DFT results

tetragonal YZrAl in P4/nmm by DFT-HSE06 -> formation energy per atom -0.33 eV per atom
hexagonal BaRh$_{2}$Ga$_{3}$ in P6/mmm by SevenNet-0 (machine-learned potential) -> wavenumber of the lowest-lying optical phonon at the Brillouin zone centre (negative if imaginary) 50.32 cm⁻¹
orthorhombic Al$_{2}$Ga$_{2}$P$_{2}$AsSb in Pmm2 by DFT-PBEsol -> longitudinal wave speed c$_{L}$ in a polycrystal 5.547 km s⁻¹, aggregate shear-wave velocity V$_{S}$ 3.156 km s⁻¹, θ$_{D}$ from elastic constants 368.0 K
Fe6Co3SiGe2 in C2/m by PBEsol+DMFT -> calculated band gap E$_{g}$ 0.00 eV
cubic Ba$_{2}$FeSbO$_{6}$ in Fm$\bar{3}$m by DFT-PBEsol (remark: not the ground state) -> CBM effective mass 0.57 m_e
rhombohedral Zr$_{2}$SbS in R3m, at the lattice parameters of Ti$_{2}$SbS by DFT-HSE06 -> average DOS within approximately ±0.2 eV of the Fermi level 0.405 states/eV per atom, Fermi-surface average of v$_{F}$ 6.711 10⁵ m/s
cubic Tl$_{2}$CdZnF$_{6}$ in Fm$\bar{3}$m by PET-MAD-S 1.6 (machine-learned potential) -> longitudinal wave speed c$_{L}$ in a polycrystal 3.803 km s⁻¹, aggregate shear-wave velocity V$_{S}$ 1.789 km s⁻¹, θ$_{D}$ from elastic constants 240.9 K
triclinic CdGa$_{2}$Se$_{3}$Te in P1 by DFT-PBEsol -> θ$_{D}$ from elastic constants 207.8 K
SrCaCd2Sn2 in P3m1 by DFT-r2SCAN -> wavenumber of the lowest-lying optical phonon at the Brillouin zone centre (negative if imaginary) 70.51 cm⁻¹
tetragonal HZO in P$\bar{4}$m2, 1/1 SL by DFT-r2SCAN -> crystal density 8.249 g cm⁻³, average nearest-neighbour interatomic distance 2.067 Å, lattice constant a 3.589 Å, cell parameter along the c axis 5.215 Å, average distance from Zr to its 4 nearest neighbors 2.070 Å, average distance from Hf to its 4 nearest neighbors 2.063 Å
hexagonal MoVC$_{2}$ in P6$_{3}$/mmc by DFT-PBEsol -> average DOS within approximately ±0.2 eV of the Fermi level 0.720 states/eV per atom, G$_{Hill}$ 211.1 GPa, Young's modulus (Voigt–Reuss–Hill average) 524.2 GPa, C$_{11}$ 560.0 GPa, C$_{12}$ 193.8 GPa, C$_{13}$ 205.0 GPa
trigonal Pb$_{3}$GeSn$_{2}$ in P3m1 by DFT-PBEsol -> average DOS within approximately ±0.2 eV of the Fermi level 0.205 states/eV per atom
LiCuAl2S4 in I-4, on the lattice of LiCuAl2Se4 by GW (G0W0@r²SCAN) -> calculated band gap E$_{g}$ 2.73 eV
hexagonal MoVTe$_{4}$ in P$\bar{6}$m2, -1.5% axial strain in the [1$\bar{1}$00] direction by DFT-r2SCAN -> calculated band gap E$_{g}$ 0.21 eV
orthorhombic PtBiTe in Pmn2$_{1}$ by DFT-HSE06 -> calculated band gap E$_{g}$ 0.00 eV; vs expt.: PtBiTe (pyrite type): band gap 0 eV (a metal, no gap)
cubic Ba$_{2}$IrPtO$_{6}$ in Fm$\bar{3}$m by PBEsol+U (remark: not the ground state) -> average DOS within approximately ±0.2 eV of the Fermi level 1.234 states/eV per atom